DFT results

* YNi₄As₂ in No. 136: r2SCAN meta-GGA rigidity modulus 69.4 GPa, elastic modulus (E) 182 GPa, Poisson's ratio 0.31, ρ_calc 8.10 g cm⁻³, B 160 GPa, universal anisotropy index (5G_V/G_R + K_V/K_R − 6) 0.17
* Ag4CuCl5 in R3m: HSE06 hybrid DFT calculated band-gap energy 1.83 eV
* Pd6ZnAl in Cmmm: r2SCAN meta-GGA real part of the relative permittivity at 633 nm -2.5, imaginary permittivity ε″ at 633 nm 20
* CaMgPBr in No. 166: r2SCAN+rVV10 electron eff. mass (ab plane) 0.34 m₀, c-axis electron effective mass 2.2 m₀
* Li₂NiO₃ in No. 12: HSE06 hybrid DFT calculated band-gap energy 2.88 eV
* ScMgPd in No. 63: r2SCAN meta-GGA magnitude of e²qQ/h at the Mg site 10.1 MHz, highest ν_NQR(Mg) 2.99 MHz, electric field gradient V_zz at Pd 2.71 ×10²¹ V/m², asymmetry parameter of the electric field gradient at Pd 0.11, magnitude of e²qQ/h at the Pd site 43.2 MHz, highest ν_NQR(Pd) 12.9 MHz
* FeSe₄O₁₀ in No. 30: r2SCAN+U calculated band-gap energy 0.21 eV
* LaMnN₃ in No. 12: r2SCAN meta-GGA VB1–VB2 splitting in the spin channel of the VBM 0.13 eV